Simulation summary

SevenNet-0 (machine-learned potential) predicts that CdZn5S5O in #156 (remark: doubtful: the cell and its end members may not have kept one structure) has an energy of mixing ΔE_mix (reference states: CdZn5O6 and CdZn5S6, both in space group P3m1) of 64.46 meV per atom.